When Mn substituting for Mg (next to 3 Al, 3 Ir, 4 Mg and 1 Pt) in Mg4IrPtAl2 (P-6m2) (1 in 16) is calculated with BLYP, the average DOS within approximately ±0.4 eV of the Fermi level is 0.430 states/eV per atom, the spin polarization near the Fermi level is -0.36 %, the total magnetic moment per cell is 3.261 μ_B and the maximum spin magnetic moment on a single atom is 3.418 μ_B. We ran r²SCAN-L on Ge_In in Ba5Pt2In (Fmmm) (1 in every 4 substituted) and found that its average DOS within approximately ±0.4 eV of the Fermi level is 0.726 states/eV per atom. We ran DFT (r2SCAN) on In2Al6SnSb7 (Imm2) (middle dopant–dopant configuration) (remark: doubtful: the reference from which the result counts may be unsound) and found that its pair interaction energy (negative = attractive) is -0.183 eV. We ran r²SCAN+rVV10 on H_i⁰ in germanium carbide (GeC) (P6_3/mmc) (simulation box of 36 atoms) and found that its theoretical max. energy gap near E_F is 0.473 eV and its theoretical HOMO-LUMO energy gap ΔE_HL is 0.000 eV. When Te_Cd⁰ (site 4 of 4) in Cd4Zn4S7Te (Pm) (simulation box of 32 atoms) is calculated with DFT (PBEsol), the theoretical max. energy gap near E_F is 0.547 eV and the theoretical HOMO-LUMO energy gap ΔE_HL is 0.547 eV. We ran DFT (PBEsol) on Si_Cu⁰ (site 2 of 3) in Sr2NiCu3Si2 (P3m1) (32-atom supercell, referenced to the pure elements) and found that its E_f is -0.39 eV. We ran DFT (r2SCAN) on the (11-20) YAgSe2 surface (P-3m1) (film thickness 12.1 Å) and found that its surface energy per unit area is 0.66 J m⁻². When an ultrathin sheet of GeSeTe (Pmm2) (2-layer) is calculated with HSE06+D3(BJ), the average DOS within approximately ±0.2 eV of the Fermi level is 0.193 states/eV per atom. When IrRh3Cu3 (P6_3/m) is calculated with DFT (PBEsol), the average volume per atom is 12.8 A^3/atom. We ran TM on the (10-10) WTiC2 surface (P31m) (film thickness 5.9 Å) and found that its average DOS within approximately ±0.2 eV of the Fermi level is 0.668 states/eV per atom. We ran DFT (PBEsol) on Nb_Zn in zinc-blende ZnSe (1 in every 16 substituted) and found that its total magnetic moment per cell is 2.926 μ_B and its maximum spin magnetic moment on a single atom is 1.607 μ_B. When v_Sr⁰ (site 2 of 2) in Sr4MoVO8 (Cmmm) (simulation box of 28 atoms) is calculated with r²SCAN+D3(BJ)-ATM, the average DOS within approximately ±0.4 eV of the Fermi level is 0.249 states/eV per atom and the maximum spin magnetic moment on a single atom is 1.094 μ_B.